Crystal  Space group  Case  Theory  Result
CoFe2Te3  Pmmn  (001) surface  r2SCAN meta-GGA  E_surf 0.05 J/m^2
ZnSiS3  No. 136  start: r²SCAN  G0W0 from r2SCAN  minimum direct band gap Eg (G0W0 on r2SCAN) 5.18 eV; Eg,dir − Eg (G0W0 on r2SCAN) 0.42 eV
Mn8FeGe7N16  P-4  -  r2SCAN meta-GGA  bulk modulus B0 167 GPa
CuCd2GaS4  Cm  -  Boltzmann equation in r2SCAN  coherence fraction κC/(κP + κC) at 300 K from r2SCAN BTE calculations 4.93 %; max/min LTC anisotropy at 300 K (DFT-r2SCAN + BTE) 1.61; minimum principal component of κph(300 K) from the BTE at the r²SCAN level 1.89 W/m-K; mean relative spectral width of the phonon modes at 300 K from Boltzmann transport theory at the r²SCAN level 4.27 %; mean phonon thermal conductivity at 300 K calculated with the r2SCAN functional 2.5 W/m-K